Relaxed structures from a DFT study of an O vacancy holding one H in amorphous In-Al-Zn oxide (In:Al:Zn = 3:1:2)

They can include metastable forms and reference structures, such as a clean host or a free molecule. Learned potentials proposed many of the starting structures, and made any amorphous part.

A periodic cell (Al11HIn33O87Zn22, charge +1), relaxed in r2SCAN:
154
Lattice="12.6124 0 0 0 12.6124 0 0 0 12.6124" pbc="T T T"
O 7.524 6.131 0.015
In 1.157 2.881 0.2
Al 8.639 4.763 0.245
O 1.043 0.734 0.324
O 10.302 5.311 0.299
In 8.706 8.229 0.331
Al 6.107 12.458 0.329
Zn 3.205 11.071 0.601
O 4.609 9.695 0.704
O 9.622 10.134 0.669
Zn 1.385 8.029 0.889
O 12.015 7.699 1.016
O 1.484 10.005 1.057
O 4.52 12.531 1.113
O 2.981 2.866 1.235
In 2.884 5.066 1.416
In 11.726 9.916 1.448
O 7.147 11.686 1.546
O 0.684 4.38 1.611
O 7.91 4.157 1.719
In 9.217 12.084 1.698
Zn 7.005 2.385 1.795
O 4.901 5.583 1.825
In 11.685 5.734 1.832
In 6.885 6.211 2.041
O 11.408 12.059 1.997
O 2.439 7.1 2.139
Zn 0.6 0.325 2.214
O 8.767 7.274 2.16
In 3.788 1.388 2.432
In 5.732 10.32 2.368
Zn 4.168 7.809 2.556
O 8.615 1.562 2.735
O 6.092 8.23 2.678
O 2.32 12.272 2.922
O 5.546 2.627 3.028
Zn 2.064 10.282 2.993
Zn 9.088 3.559 3.159
O 10.745 4.436 3.177
O 10.505 9.267 3.199
Zn 1.068 3.516 3.423
O 0.223 10.158 3.428
O 3.816 9.737 3.536
O 2.688 4.607 3.594
Al 9.279 8.103 3.598
O 0.645 1.647 3.665
O 0.015 6.45 3.747
In 4.787 4.756 3.799
Zn 11.353 11.44 3.942
O 6.746 5.795 4.047
O 9.346 11.862 4.035
O 5.978 11.078 4.34
Al 8.843 0.93 4.376
O 4.232 6.856 4.44
In 12.088 8.446 4.39
O 3.761 1.409 4.537
In 2.125 6.528 4.473
O 8.078 8.885 4.655
In 6.133 7.778 4.84
In 11.319 5.278 4.945
O 10.132 7.13 4.874
In 2.123 0.226 4.976
O 8.311 3.867 4.986
Zn 7.824 10.918 5.007
In 5.685 1.89 5.101
Al 4.474 10.406 5.051
O 10.105 1.944 5.158
O 0.278 3.834 5.317
O 7.455 0.846 5.445
O 1.29 8.222 5.415
In 12.152 1.804 5.503
O 12.383 12.252 5.468
O 5.566 4.044 5.599
Al 7.148 5.014 5.647
O 3.288 11.308 6.005
Al 9.349 3.209 6.191
O 5.199 9.224 6.173
O 7.245 6.735 6.33
O 11.297 9.191 6.329
O 2.432 5.634 6.403
In 9.226 8.399 6.458
O 1.504 1.569 6.567
O 10.434 4.51 6.689
Zn 11.488 11.043 6.756
In 1.794 3.728 6.87
O 8.338 10.333 6.984
O 5.449 1.863 7.251
In 0.576 8.607 7.326
O 7.32 4.581 7.528
H 10.297 11.809 7.515
O 8.827 2.263 7.557
Zn 5.214 3.964 7.556
Zn 7.18 1.183 7.698
O 11.695 1.554 7.771
In 3.41 6.822 7.779
In 6.346 9.953 7.781
O 0.68 10.704 7.85
Zn 10.755 5.951 7.877
In 0.663 0.171 8.032
In 3.009 10.639 8.046
Al 6.877 6.409 8.066
O 12.465 6.811 8.07
O 9.463 7.262 8.137
O 2.529 8.629 8.13
O 5.152 5.909 8.204
Zn 3.925 1.493 8.344
O 3.421 3.417 8.292
O 0.54 4.111 8.524
O 7.094 11.978 8.481
Al 10.131 1.665 8.553
O 6.848 8.156 8.612
Al 8.847 11.449 8.566
O 2.673 0.033 8.669
Al 0.56 5.724 9.246
O 4.827 10.479 9.161
In 8.201 3.929 9.357
O 2.295 6.023 9.447
O 9.48 0.329 9.47
O 10.326 3.117 9.572
O 7.617 5.955 9.729
O 9.206 10.172 9.69
O 7.187 2.122 9.772
In 12.559 2.641 9.788
In 8.577 8.13 9.834
Zn 5.616 12.247 9.812
O 0.276 0.545 10.11
O 4.471 1.153 10.319
In 3.236 4.244 10.298
O 12.044 5.608 10.585
In 2.439 0.529 10.844
O 1.954 2.636 10.81
O 5.233 4.317 10.892
O 4.499 7.632 10.997
Zn 5.711 2.47 11.088
In 6.047 6.274 11.123
Zn 2.662 7.091 11.145
In 8.54 1.46 11.236
O 10.082 8.097 11.343
In 5.338 9.543 11.329
Zn 10.193 10.233 11.313
O 2.689 11.164 11.309
Zn 10.823 4.226 11.367
O 8.681 3.628 11.526
O 1.084 8.141 11.475
O 7.192 8.49 11.492
O 6.152 11.497 11.49
Zn 11.831 7.259 11.626
Zn 1.124 10.092 11.571
O 11.892 2.622 11.815
O 11.944 10.791 11.911
In 11.806 0.316 12.023
O 2.526 5.296 12.012
O 9.761 0.401 12.454
O 6.744 1.494 12.609

A periodic cell (Al11HIn33O87Zn22, charge +1), relaxed in HSE06:
154
Lattice="12.6124 0 0 0 12.6124 0 0 0 12.6124" pbc="T T T"
O 7.492 6.113 0.017
In 1.153 2.877 0.199
Al 8.634 4.771 0.251
O 10.291 5.333 0.315
In 8.755 8.224 0.334
Al 6.114 12.444 0.327
O 0.983 0.764 0.356
Zn 3.224 11.086 0.595
O 4.628 9.712 0.716
O 9.64 10.132 0.674
Zn 1.381 8.042 0.917
O 12.016 7.699 1.023
O 1.489 10.013 1.073
O 4.54 12.544 1.128
O 2.952 2.86 1.266
In 2.888 5.059 1.423
In 11.719 9.923 1.466
O 7.164 11.664 1.527
O 0.683 4.378 1.601
O 7.91 4.156 1.718
In 9.224 12.09 1.691
Zn 7.008 2.384 1.79
O 4.9 5.55 1.842
In 11.695 5.729 1.827
In 6.864 6.214 2.039
O 11.387 12.044 2.028
O 2.442 7.083 2.141
Zn 0.577 0.34 2.231
O 8.733 7.283 2.154
In 3.801 1.395 2.431
In 5.752 10.313 2.37
Zn 4.139 7.837 2.606
O 8.619 1.556 2.732
O 6.074 8.228 2.696
O 2.308 12.291 2.938
O 5.547 2.62 3.024
Zn 2.047 10.31 3.007
Zn 9.09 3.556 3.156
O 10.748 4.437 3.163
O 10.499 9.233 3.195
Zn 1.066 3.515 3.424
O 0.203 10.14 3.435
O 3.811 9.748 3.533
O 2.686 4.612 3.601
Al 9.271 8.081 3.599
O 0.638 1.649 3.691
O 0.003 6.437 3.748
In 4.778 4.776 3.81
O 6.739 5.805 4.045
Zn 11.345 11.442 3.958
O 9.33 11.866 4.044
O 5.987 11.082 4.319
Al 8.837 0.935 4.376
In 12.072 8.428 4.385
O 3.776 1.409 4.527
In 2.112 6.512 4.48
O 4.218 6.857 4.459
O 8.081 8.866 4.661
In 6.126 7.773 4.843
In 11.306 5.262 4.929
O 10.127 7.117 4.876
In 2.135 0.258 4.973
O 8.318 3.888 4.984
Al 4.486 10.418 5.034
Zn 7.833 10.893 4.997
In 5.684 1.912 5.089
O 10.102 1.956 5.151
O 0.265 3.827 5.329
O 7.446 0.88 5.435
O 1.26 8.19 5.409
In 12.141 1.799 5.509
O 12.355 12.257 5.489
O 5.567 4.052 5.588
Al 7.146 5.022 5.645
O 3.289 11.315 5.979
Al 9.346 3.219 6.189
O 5.223 9.245 6.151
O 7.223 6.735 6.331
O 11.295 9.177 6.327
O 2.42 5.624 6.408
In 9.231 8.398 6.453
O 1.495 1.57 6.565
O 10.433 4.523 6.679
Zn 11.478 11.027 6.771
In 1.767 3.732 6.88
O 8.333 10.314 6.983
O 5.452 1.874 7.236
In 0.579 8.603 7.312
O 8.832 2.257 7.544
Zn 5.211 3.97 7.547
O 7.325 4.585 7.525
H 10.278 11.812 7.529
Zn 7.183 1.168 7.656
O 11.696 1.547 7.781
In 3.395 6.803 7.778
In 6.353 9.937 7.777
O 0.68 10.7 7.841
Zn 10.763 5.97 7.868
In 0.659 0.164 8.022
In 3.018 10.634 7.999
Al 6.875 6.408 8.066
O 12.471 6.826 8.095
O 9.451 7.266 8.13
O 2.54 8.625 8.075
O 5.146 5.917 8.195
Zn 3.922 1.501 8.319
O 3.404 3.422 8.284
Al 10.125 1.663 8.549
O 0.545 4.117 8.546
O 7.103 11.974 8.472
O 2.667 0.022 8.637
O 6.853 8.152 8.624
Al 8.847 11.451 8.574
O 4.819 10.476 9.107
In 8.213 3.927 9.345
Al 0.564 5.732 9.262
O 9.481 0.336 9.479
O 2.301 6.024 9.457
O 10.317 3.123 9.553
O 7.609 5.939 9.726
O 9.214 10.173 9.688
O 7.217 2.138 9.782
In 12.546 2.643 9.782
In 8.585 8.138 9.83
Zn 5.605 12.205 9.801
O 0.284 0.56 10.097
O 4.474 1.137 10.282
In 3.22 4.232 10.297
O 12.054 5.619 10.597
In 2.446 0.538 10.789
O 1.959 2.626 10.819
O 5.211 4.289 10.877
O 4.55 7.617 11.04
Zn 5.719 2.443 11.063
In 6.045 6.214 11.113
In 8.56 1.482 11.242
Zn 2.693 7.082 11.159
O 10.097 8.099 11.333
Zn 10.202 10.229 11.315
O 2.661 11.215 11.335
Zn 10.822 4.245 11.381
In 5.405 9.501 11.387
O 8.708 3.642 11.529
O 1.122 8.147 11.496
O 7.258 8.506 11.511
O 6.125 11.475 11.492
Zn 11.858 7.279 11.626
Zn 1.125 10.101 11.601
O 11.9 2.644 11.79
O 11.944 10.81 11.919
In 11.809 0.323 12.004
O 2.557 5.287 12.019
O 9.777 0.422 12.457
O 6.757 1.474 12.597

A periodic cell (Al11HIn33O87Zn22, net moment 1 μB), relaxed in r2SCAN:
154
Lattice="12.6124 0 0 0 12.6124 0 0 0 12.6124" pbc="T T T"
O 6.731 1.509 0.047
O 7.5 6.141 0.022
In 1.045 2.922 0.153
O 0.8 0.819 0.304
Al 8.634 4.779 0.255
O 10.241 5.473 0.324
In 8.829 8.157 0.303
Al 6.128 12.462 0.362
Zn 3.232 11.113 0.578
O 4.596 9.694 0.698
O 9.665 10.098 0.673
Zn 1.459 8.12 0.892
O 12.063 7.792 1.026
O 1.468 10.099 1.055
O 4.548 12.528 1.169
O 2.801 2.861 1.402
In 2.869 5.078 1.417
In 11.754 9.966 1.464
O 0.664 4.462 1.558
O 7.151 11.654 1.574
O 7.92 4.169 1.737
Zn 6.993 2.405 1.841
In 11.685 5.808 1.833
In 9.225 12.023 1.757
O 4.902 5.573 1.858
In 6.885 6.217 2.052
O 11.373 12.013 2.122
Zn 0.519 0.369 2.167
O 2.43 7.124 2.155
O 8.774 7.282 2.163
In 5.711 10.307 2.371
In 3.761 1.388 2.463
Zn 4.163 7.783 2.582
O 6.076 8.215 2.687
O 8.585 1.582 2.791
O 2.268 12.317 2.9
Zn 2.064 10.331 2.977
O 5.52 2.637 3.062
Zn 9.091 3.564 3.197
O 10.74 4.466 3.162
O 10.507 9.313 3.241
Zn 1.111 3.506 3.356
O 3.798 9.736 3.518
O 0.255 10.123 3.469
O 0.604 1.674 3.636
O 2.68 4.64 3.6
Al 9.294 8.122 3.585
O 0.017 6.465 3.743
In 4.781 4.741 3.815
Zn 11.338 11.389 3.998
O 6.769 5.766 4.062
O 9.299 11.845 4.073
Al 8.809 0.919 4.413
In 12.095 8.441 4.424
O 5.957 11.037 4.358
In 2.115 6.522 4.497
O 4.235 6.845 4.467
O 3.782 1.342 4.574
O 8.065 8.843 4.64
O 10.15 7.133 4.837
In 6.149 7.736 4.842
In 2.096 0.205 4.97
O 8.296 3.782 5.032
In 11.339 5.277 4.952
Al 4.441 10.373 5.046
Zn 7.806 10.855 4.966
In 5.691 1.889 5.143
O 10.091 1.875 5.224
O 0.311 3.846 5.319
O 7.449 0.838 5.51
In 12.156 1.833 5.46
O 1.264 8.173 5.493
O 12.423 12.254 5.458
O 5.557 4.045 5.619
Al 7.165 4.974 5.668
O 3.256 11.268 5.997
O 5.141 9.156 6.153
Al 9.374 3.174 6.252
O 7.308 6.714 6.335
O 2.433 5.619 6.415
In 9.223 8.268 6.445
O 11.293 9.171 6.374
O 1.491 1.586 6.55
O 10.436 4.509 6.625
Zn 11.629 11.009 6.764
In 1.768 3.736 6.933
O 8.289 10.23 6.911
O 5.507 1.884 7.29
In 0.53 8.518 7.409
O 7.33 4.556 7.541
Zn 5.235 3.974 7.59
H 10.407 11.828 7.633
O 11.609 1.532 7.685
O 8.929 2.257 7.692
In 3.43 6.828 7.748
Zn 7.205 1.181 7.804
In 6.221 9.877 7.773
O 0.701 10.708 7.895
In 0.712 0.235 8.033
Al 6.915 6.39 8.076
O 2.51 8.606 8.148
In 2.958 10.623 8.051
Zn 10.703 5.722 8.157
O 5.182 5.936 8.17
O 12.438 6.729 8.161
O 9.53 7.238 8.159
Al 10.027 1.009 8.287
Zn 3.957 1.503 8.331
O 3.438 3.418 8.29
Al 8.675 11.254 8.336
O 6.996 11.885 8.463
O 2.724 0.034 8.628
O 6.899 8.156 8.585
O 0.6 4.058 8.665
O 4.766 10.417 9.192
Al 0.644 5.708 9.325
In 8.29 3.93 9.368
O 2.381 6.036 9.44
O 10.385 4.265 9.455
In 11.974 2.692 9.586
O 9.219 10.267 9.646
O 7.625 5.971 9.734
O 7.309 2.049 9.798
In 8.63 8.141 9.81
Zn 5.545 12.173 9.832
O 0.377 0.753 10.028
O 10.243 1.167 10.013
O 4.525 1.141 10.274
In 3.269 4.253 10.317
In 2.443 0.653 10.804
O 5.309 4.262 10.796
O 12.438 5.778 10.856
Zn 5.773 2.423 11.034
O 2.156 2.682 11.019
O 4.599 7.652 10.964
In 6.048 6.206 11.104
Zn 2.728 7.168 11.114
O 10.181 8.156 11.283
Zn 10.17 10.282 11.316
O 2.68 11.316 11.332
In 8.602 1.569 11.401
Zn 10.954 4.614 11.363
In 5.442 9.515 11.377
O 1.226 8.313 11.489
O 7.33 8.55 11.489
O 6.151 11.499 11.521
O 8.658 3.653 11.551
Zn 11.992 7.482 11.609
Zn 1.107 10.263 11.577
O 11.803 2.825 11.696
In 11.681 0.454 11.769
O 11.916 10.914 11.835
O 2.781 5.432 12.023
O 9.724 0.368 12.575

A periodic cell (Al11HIn33O87Zn22, net moment 1 μB), relaxed in HSE06:
154
Lattice="12.6124 0 0 0 12.6124 0 0 0 12.6124" pbc="T T T"
O 6.743 1.491 0.029
O 7.463 6.129 0.024
In 1.039 2.919 0.156
O 0.736 0.853 0.334
Al 8.624 4.796 0.261
O 10.226 5.504 0.327
In 8.898 8.149 0.31
Al 6.134 12.449 0.356
Zn 3.248 11.131 0.582
O 4.608 9.711 0.73
O 9.704 10.096 0.671
Zn 1.45 8.132 0.914
O 12.056 7.791 1.03
O 1.452 10.107 1.073
O 4.567 12.55 1.176
In 2.868 5.086 1.426
O 2.72 2.856 1.519
O 0.664 4.475 1.532
In 11.753 9.958 1.491
O 7.17 11.63 1.547
O 7.915 4.173 1.734
In 9.238 12.027 1.736
Zn 6.993 2.406 1.833
In 11.692 5.801 1.827
O 4.902 5.529 1.869
In 6.859 6.226 2.049
O 11.367 11.994 2.129
Zn 0.507 0.374 2.18
O 2.434 7.116 2.151
O 8.74 7.296 2.157
In 5.739 10.302 2.38
In 3.779 1.384 2.473
Zn 4.129 7.826 2.641
O 6.058 8.214 2.705
O 8.59 1.585 2.778
O 2.267 12.326 2.912
Zn 2.044 10.351 2.997
O 5.52 2.625 3.059
O 10.732 4.477 3.143
Zn 9.085 3.569 3.193
O 10.5 9.28 3.24
Zn 1.174 3.461 3.314
O 3.792 9.747 3.517
O 0.235 10.102 3.484
O 2.682 4.659 3.615
Al 9.282 8.101 3.59
O 0.604 1.661 3.665
O 0.005 6.455 3.742
In 4.777 4.756 3.823
Zn 11.332 11.393 4.004
O 6.761 5.778 4.061
O 9.29 11.853 4.058
O 5.964 11.051 4.335
Al 8.806 0.927 4.399
In 12.076 8.42 4.422
In 2.102 6.504 4.514
O 4.222 6.848 4.486
O 3.797 1.338 4.575
O 8.065 8.832 4.648
O 10.142 7.119 4.84
In 6.142 7.733 4.847
In 11.339 5.25 4.931
In 2.099 0.236 4.967
O 8.297 3.801 5.032
Al 4.453 10.392 5.028
Zn 7.814 10.85 4.959
In 5.697 1.9 5.135
O 10.089 1.886 5.209
O 0.305 3.831 5.332
O 7.444 0.857 5.484
In 12.147 1.83 5.465
O 1.235 8.142 5.486
O 12.4 12.256 5.467
O 5.559 4.049 5.607
Al 7.16 4.983 5.669
O 3.25 11.276 5.962
O 5.17 9.186 6.126
Al 9.37 3.177 6.245
O 7.285 6.719 6.338
O 2.417 5.609 6.431
In 9.228 8.265 6.44
O 11.294 9.155 6.373
O 1.479 1.581 6.554
O 10.438 4.511 6.61
Zn 11.631 10.992 6.768
In 1.74 3.735 6.943
O 8.293 10.222 6.908
O 5.51 1.894 7.275
In 0.529 8.506 7.394
O 7.327 4.565 7.542
Zn 5.224 3.983 7.579
O 11.601 1.52 7.686
O 8.929 2.255 7.679
H 10.418 11.815 7.662
Zn 7.198 1.184 7.816
In 3.409 6.81 7.756
In 6.228 9.867 7.766
O 0.707 10.71 7.884
In 0.704 0.234 8.035
In 2.951 10.62 7.991
Zn 10.7 5.733 8.139
Al 6.906 6.397 8.079
O 2.507 8.6 8.096
O 5.17 5.948 8.162
O 12.441 6.737 8.179
O 9.507 7.241 8.154
Al 10.017 1.008 8.288
Zn 3.953 1.504 8.301
O 3.419 3.418 8.287
Al 8.675 11.247 8.331
O 7.004 11.876 8.462
O 2.714 0.027 8.603
O 6.899 8.16 8.6
O 0.606 4.057 8.69
O 4.738 10.42 9.105
Al 0.642 5.712 9.338
In 8.296 3.944 9.359
O 10.377 4.279 9.446
O 2.381 6.035 9.458
In 11.941 2.703 9.568
O 9.223 10.26 9.634
O 7.605 5.965 9.736
O 7.343 2.073 9.802
In 8.632 8.149 9.81
Zn 5.519 12.109 9.822
O 0.396 0.797 10.015
O 10.248 1.182 10.011
O 4.54 1.114 10.227
In 3.252 4.241 10.317
In 2.463 0.655 10.754
O 5.286 4.23 10.778
O 12.435 5.786 10.86
Zn 5.777 2.391 11.004
O 4.65 7.64 11.021
O 2.241 2.658 11.103
In 6.036 6.14 11.103
Zn 2.759 7.16 11.133
O 10.2 8.156 11.267
Zn 10.192 10.275 11.301
In 8.622 1.6 11.41
Zn 10.947 4.626 11.368
O 2.66 11.358 11.366
O 1.26 8.317 11.509
O 7.408 8.58 11.522
In 5.516 9.464 11.473
O 6.115 11.466 11.526
O 8.677 3.673 11.556
Zn 12.02 7.495 11.607
Zn 1.109 10.27 11.598
In 11.688 0.464 11.749
O 11.823 2.853 11.666
O 11.923 10.946 11.787
O 2.815 5.418 12.031
O 9.736 0.391 12.571

A periodic cell (Al11HIn33O87Zn22, charge -1), relaxed in r2SCAN:
154
Lattice="12.6124 0 0 0 12.6124 0 0 0 12.6124" pbc="T T T"
O 9.734 0.475 0.026
O 6.77 1.549 0.028
In 0.978 2.94 0.092
O 7.56 6.211 0.066
O 0.733 0.839 0.257
Al 8.63 4.8 0.283
In 8.784 8.279 0.319
O 10.269 5.357 0.35
Al 6.147 12.517 0.367
O 4.489 9.813 0.819
Zn 1.412 7.966 0.95
Zn 3.182 11.346 0.886
O 12.021 7.641 0.986
O 9.554 10.043 1.047
O 2.893 2.871 1.128
O 4.614 0.081 1.189
In 2.99 5.046 1.296
In 11.613 9.822 1.347
O 1.16 9.911 1.311
O 0.683 4.436 1.553
O 7.147 11.704 1.582
O 5.039 5.551 1.744
Zn 7.049 2.401 1.831
O 7.931 4.194 1.77
In 9.249 12.023 1.752
In 11.664 5.749 1.866
Zn 0.513 0.296 2.102
In 6.999 6.29 2.113
O 2.508 7.029 2.145
O 11.464 11.863 2.138
O 8.918 7.319 2.198
In 3.78 1.542 2.396
In 5.749 10.343 2.398
Zn 4.191 7.832 2.582
O 8.651 1.599 2.74
O 6.133 8.251 2.685
O 2.302 12.188 2.678
O 5.575 2.648 3.054
Zn 1.975 10.203 3.074
Zn 9.068 3.586 3.245
O 10.746 4.435 3.217
Zn 1.124 3.516 3.304
O 10.902 9.207 3.384
O 0.731 1.648 3.544
O 2.819 4.493 3.451
O 3.771 9.676 3.532
Al 9.498 8.164 3.613
In 4.928 4.699 3.718
O 0.098 6.393 3.799
Zn 11.329 11.198 3.985
O 9.339 11.808 4.012
O 6.842 5.76 4.101
Al 8.847 0.884 4.337
O 0.564 10.089 4.338
In 2.254 6.326 4.391
O 4.348 6.774 4.366
O 5.916 10.999 4.382
O 3.761 1.303 4.453
O 8.208 8.885 4.61
In 2.07 0.19 4.829
In 6.202 7.768 4.846
In 12.339 8.217 4.826
O 10.231 7.115 4.924
In 11.348 5.247 5.006
Al 4.38 10.349 5.047
Zn 7.788 10.932 4.969
In 5.678 1.788 5.142
O 8.256 3.766 5.079
O 10.091 1.863 5.175
O 0.324 3.816 5.245
O 7.442 0.711 5.322
In 12.157 1.829 5.344
O 12.426 12.364 5.306
O 5.561 3.977 5.607
O 1.651 7.767 5.746
Al 7.152 4.978 5.752
O 3.169 11.26 5.959
Zn 0.082 10.627 6.149
Al 9.356 3.11 6.235
O 5.08 9.143 6.15
O 2.776 5.269 6.295
O 7.309 6.787 6.359
O 1.487 1.566 6.483
In 9.248 8.284 6.489
O 11.4 9.142 6.545
O 10.426 4.422 6.639
In 1.707 3.634 6.918
O 8.181 10.228 6.883
O 5.381 1.363 7.154
Zn 4.567 4.548 7.17
In 2.92 7.095 7.428
O 8.803 2.167 7.617
O 7.196 4.687 7.589
O 11.574 1.582 7.666
H 9.783 12.175 7.694
In 6.138 9.929 7.756
O 4.894 6.326 7.877
O 0.71 10.932 7.89
In 0.691 0.356 8.039
Zn 7.044 1.289 7.984
O 12.414 6.586 7.983
Zn 10.633 5.689 8.144
Al 6.666 6.503 8.063
In 2.852 10.658 8.063
O 9.556 7.276 8.23
Al 10.009 1.101 8.259
O 3.435 3.396 8.283
Al 8.645 11.129 8.336
Zn 3.961 1.524 8.363
O 2.171 8.732 8.453
In 12.502 8.71 8.489
O 0.544 3.972 8.617
O 6.845 8.249 8.595
O 7.133 11.957 8.618
O 2.675 0.09 8.732
O 4.707 10.541 9.126
Al 0.586 5.637 9.22
O 2.308 6.027 9.296
In 8.116 4.074 9.39
O 10.255 4.231 9.44
O 9.313 10.143 9.547
In 11.931 2.678 9.636
O 7.248 2.145 9.812
O 7.393 6.077 9.754
In 8.516 8.111 9.862
Zn 5.529 12.215 9.85
O 10.127 1.109 9.98
O 0.278 0.728 10.061
O 4.507 1.182 10.334
In 3.229 4.278 10.262
Zn 11.013 9.739 10.409
O 12.387 5.743 10.751
In 2.399 0.666 10.851
O 2.031 2.714 10.908
O 5.248 4.331 10.865
Zn 2.678 7.205 10.921
Zn 5.725 2.492 11.086
O 4.537 7.721 11.082
Zn 10.88 4.632 11.311
In 5.966 6.263 11.295
O 10.121 8.066 11.311
In 8.609 1.643 11.403
O 8.539 3.725 11.545
In 5.344 9.576 11.504
O 6.093 11.522 11.549
Zn 11.997 7.414 11.589
O 1.248 8.287 11.602
O 7.229 8.593 11.555
O 2.639 11.394 11.628
O 11.704 2.841 11.697
In 11.618 0.32 11.758
Zn 1.159 10.223 11.774
O 11.881 10.788 11.823
O 2.721 5.481 11.933

A periodic cell (Al11HIn33O87Zn22, charge -1), relaxed in HSE06:
154
Lattice="12.6124 0 0 0 12.6124 0 0 0 12.6124" pbc="T T T"
O 9.74 0.468 0.003
O 6.788 1.524 0.008
In 0.974 2.933 0.094
O 7.527 6.198 0.071
O 0.67 0.869 0.291
Al 8.623 4.811 0.29
In 8.857 8.253 0.323
O 10.251 5.393 0.357
Al 6.152 12.5 0.355
O 4.505 9.836 0.864
Zn 3.209 11.389 0.893
O 12.012 7.636 0.989
Zn 1.398 7.966 0.976
O 9.579 10.036 1.038
O 4.639 0.113 1.196
O 2.856 2.875 1.192
In 2.994 5.041 1.308
O 1.139 9.901 1.331
In 11.618 9.821 1.363
O 0.674 4.432 1.544
O 7.159 11.672 1.552
In 9.258 12.012 1.726
Zn 7.049 2.401 1.819
O 7.925 4.197 1.767
O 5.039 5.522 1.756
In 11.671 5.742 1.857
Zn 0.501 0.303 2.119
In 6.981 6.292 2.112
O 2.508 7.012 2.147
O 11.454 11.854 2.139
O 8.888 7.333 2.204
In 3.806 1.558 2.404
In 5.78 10.333 2.419
Zn 4.164 7.849 2.631
O 8.657 1.603 2.717
O 6.122 8.245 2.704
O 2.299 12.192 2.683
O 5.582 2.653 3.059
Zn 1.957 10.226 3.094
Zn 9.062 3.589 3.241
O 10.736 4.451 3.201
Zn 1.136 3.509 3.295
O 10.894 9.194 3.383
O 2.82 4.498 3.466
O 3.758 9.677 3.53
O 0.735 1.647 3.564
Al 9.493 8.158 3.622
In 4.927 4.702 3.724
O 0.087 6.387 3.8
Zn 11.313 11.193 3.978
O 9.327 11.816 3.988
O 6.837 5.76 4.097
Al 8.845 0.893 4.31
O 0.54 10.07 4.348
O 3.775 1.303 4.448
In 2.246 6.308 4.399
O 4.338 6.759 4.375
O 5.913 11.011 4.371
O 8.217 8.883 4.631
In 2.072 0.221 4.822
In 6.194 7.75 4.845
In 12.334 8.206 4.826
O 10.232 7.111 4.926
In 11.339 5.236 4.986
Al 4.38 10.355 5.026
Zn 7.787 10.954 4.974
In 5.684 1.799 5.142
O 8.252 3.773 5.079
O 10.09 1.873 5.151
O 7.436 0.714 5.279
In 12.15 1.823 5.341
O 0.307 3.807 5.253
O 12.419 12.366 5.286
O 5.557 3.985 5.606
O 1.633 7.733 5.74
Al 7.146 4.981 5.755
O 3.16 11.271 5.914
O 5.09 9.141 6.105
Zn 0.047 10.637 6.149
Al 9.356 3.11 6.224
O 2.75 5.259 6.315
O 7.278 6.784 6.357
O 1.471 1.572 6.484
In 9.265 8.295 6.484
O 11.398 9.127 6.542
O 10.425 4.425 6.621
In 1.678 3.635 6.932
O 8.159 10.236 6.894
O 5.401 1.402 7.147
Zn 4.548 4.551 7.167
In 2.897 7.08 7.433
O 8.809 2.156 7.593
O 7.205 4.694 7.592
O 11.567 1.576 7.663
In 6.141 9.881 7.719
H 9.796 12.159 7.704
O 4.88 6.329 7.878
O 0.71 10.966 7.869
In 0.683 0.375 8.048
Zn 7.048 1.297 8.008
O 12.419 6.576 8.005
In 2.835 10.676 7.991
Zn 10.634 5.698 8.126
Al 6.657 6.497 8.064
O 9.52 7.269 8.211
Al 10.002 1.094 8.251
Zn 3.968 1.527 8.342
O 3.413 3.396 8.285
Al 8.635 11.13 8.348
O 2.163 8.749 8.389
In 12.521 8.702 8.491
O 6.836 8.237 8.615
O 2.662 0.103 8.712
O 0.551 3.962 8.651
O 7.171 11.997 8.656
O 4.692 10.594 8.955
Al 0.588 5.633 9.24
O 2.308 6.033 9.318
In 8.13 4.092 9.387
O 10.25 4.249 9.436
O 9.313 10.126 9.53
In 11.887 2.685 9.629
O 7.282 2.182 9.816
O 7.377 6.068 9.761
Zn 5.521 12.152 9.832
In 8.521 8.111 9.858
O 10.13 1.133 9.969
O 0.28 0.762 10.064
O 4.527 1.149 10.3
In 3.215 4.267 10.261
Zn 11.018 9.747 10.397
In 2.42 0.667 10.808
O 12.395 5.747 10.766
O 5.225 4.295 10.86
O 2.093 2.694 10.967
Zn 2.714 7.191 10.96
Zn 5.733 2.459 11.058
O 4.593 7.706 11.146
Zn 10.879 4.65 11.323
In 5.956 6.187 11.294
O 10.139 8.054 11.292
In 8.63 1.666 11.403
O 8.562 3.736 11.553
Zn 12.028 7.428 11.585
O 1.286 8.289 11.623
O 7.318 8.617 11.584
In 5.441 9.508 11.643
O 6.045 11.482 11.554
O 11.719 2.876 11.679
O 2.603 11.445 11.666
In 11.629 0.313 11.753
Zn 1.162 10.224 11.801
O 11.885 10.797 11.815
O 2.759 5.465 11.944
